Calculations on the TbAs(100) (Fm-3m)/ThOS(001) (P4/nmm) interface with r2SCAN+rVV10 yield a shortest interatomic distance across the interface of 2.69 Å and an interface dipole barrier of -1.03 eV.
Calculations on the TaSb2(20-1) (C2/m)/InAs(110) (F-43m) interface with r2SCAN+rVV10 yield a shortest interatomic distance across the interface of 2.64 Å and an interface dipole barrier of 0.31 eV.
Calculations on the Co2MnSi(110) (Fm-3m)/BaSnO3(110) (Pm-3m) interface with r2SCAN+rVV10 yield a shortest interatomic distance across the interface of 1.84 Å and an interface dipole barrier of 0.04 eV.
With r2SCAN+rVV10, we obtain for the ScAs(100) (Fm-3m)/LaRhO3(001) (Pnma) interface a shortest interatomic distance across the interface of 1.94 Å and an interface dipole barrier of 0.11 eV.
With r2SCAN+rVV10, we obtain for the CoPt(100) (P4/mmm)/AlP(110) (F-43m) interface a shortest interatomic distance across the interface of 2.27 Å and an interface dipole barrier of -0.28 eV.
Calculations on the NbPd3(001) (I4/mmm)/CdSe(100) (F-43m) interface with r2SCAN+rVV10 yield a shortest interatomic distance across the interface of 2.57 Å and an interface dipole barrier of -0.73 eV.
With r2SCAN+rVV10, we obtain for the TaN(10-10) (P-6m2)/ScNiSb(110) (F-43m) interface a shortest interatomic distance across the interface of 2.05 Å and an interface dipole barrier of 1.53 eV.
With r2SCAN+rVV10, we obtain for the PtTe(0001) (R-3m)/NaCl(100) (Fm-3m) interface a shortest interatomic distance across the interface of 3.44 Å and an interface dipole barrier of 0.13 eV.
With r2SCAN+rVV10, we obtain for the VN(100) (Fm-3m)/SnO2(110) (P42/mnm) interface a shortest interatomic distance across the interface of 1.97 Å and an interface dipole barrier of -2.06 eV.
Calculations on the TiRu(111) (Pm-3m)/SrMg2Bi2(0001) (P-3m1) interface with r2SCAN+rVV10 yield a shortest interatomic distance across the interface of 2.55 Å and an interface dipole barrier of 0.92 eV.
With r2SCAN+rVV10, we obtain for P4/nmm ZrSiS(001) on P4/nmm LaOCl(001) a shortest interatomic distance across the interface of 3.29 Å and an interface dipole barrier of 0.00 eV.
With r2SCAN+rVV10, we obtain for the Pt2B(0001) (P63/mmc)/La2GeI2(0001) (R-3m) interface a shortest interatomic distance across the interface of 2.78 Å and an interface dipole barrier of 0.94 eV.
Calculations on Pm-3m LaPb3(110) on Pnma LaYO3(100) with r2SCAN+rVV10 yield a shortest interatomic distance across the interface of 2.24 Å and an interface dipole barrier of 0.78 eV.
Calculations on the WC(10-10) (P-6m2)/MgF2(100) (P42/mnm) interface with r2SCAN+rVV10 yield a shortest interatomic distance across the interface of 2.82 Å and an interface dipole barrier of 0.05 eV.
With r2SCAN+rVV10, we obtain for Pm-3m ErMg(110) on Fm-3m KCl(100) a shortest interatomic distance across the interface of 2.84 Å and an interface dipole barrier of 2.28 eV.
With r2SCAN+rVV10, we obtain for the Au(111) (Fm-3m)/HfS2(0001) (P-3m1) interface a shortest interatomic distance across the interface of 2.90 Å and an interface dipole barrier of 0.22 eV.